{"compound": "tetragonal CaPdCuP2", "space_group": "I-4m2", "method": "r2SCAN meta-GGA", "optical dielectric constant (real part, 633 nm)": 1.1, "imaginary part of the dielectric function at 633 nm": 17}